DFT results

trigonal KMgNiO6I [P312], (11-20) surface, thickness t = 5.2 Å
functional: PBEsol
electron affinity: 5.74 eV